DFT results

Crystal	Space group	System	Method	Result
A15 PdV3	-	palladium-site tungsten (W_Pd), on 1 of 8 sublattice sites	vdW-DF3-opt2	DOS within ~0.4 eV of EF 1.231 states/eV per atom
monoclinic Ge2SbSeTe2	Pm	-	r²SCAN+rVV10	DOS within ~0.4 eV of EF 0.221 states/eV per atom; mixing enthalpy with respect to P21/m Ge2SbSe3 and P21/m Ge2SbTe3 5.259 meV atom⁻¹
orthorhombic NbPtTa4	Amm2	-	DFT (PBEsol)	DOS within ~0.4 eV of EF 0.804 states/eV per atom
hexagonal P3Sc7	P63mc	-	DFT (PBEsol)	DOS within ~0.4 eV of EF 0.995 states/eV per atom